First-principles data

crystal & symmetry & method & result \\
\hline
La2Ge2Bi & Cmmm & r2SCAN+rVV10 & Fermi-level DOS projected onto La 5d orbitals (per eV per La atom) 0.42; Fermi-level DOS projected onto La 4f orbitals (per eV per La atom) 0.094; Fermi-level DOS projected onto Ge 4s orbitals (per eV per Ge atom) 0.055; Fermi-level DOS projected onto Ge 4p orbitals (per eV per Ge atom) 0.18; Fermi-level DOS projected onto Bi 6s orbitals (per eV per Bi atom) 0.012; Fermi-level DOS projected onto Bi 6p orbitals (per eV per Bi atom) 0.29 \\
Pd2CuAg & P4/mmm & r2SCAN meta-GGA & interband part of Im ε(ω) at a photon energy of 3 eV 10; interband part of Im ε(ω) at a photon energy of 5 eV 5.1 \\
Y2Ni4Al3 & Cmce & r2SCAN meta-GGA & 4d-projected electron count per Y site in the occupied bands 2.2; normalized first moment of the occupied Y 4d projected density of states about E_F -2.55 eV; 3d-projected electron count per Ni site in the occupied bands 8.9; normalized first moment of the occupied Ni 3d projected density of states about E_F -2.05 eV; 3p-projected electron count per Al site in the occupied bands 2.4; normalized first moment of the occupied Al 3p projected density of states about E_F -3.10 eV \\
Pd5AgGe & P4/mmm & r2SCAN meta-GGA & ΔE_f -0.25 eV/atom \\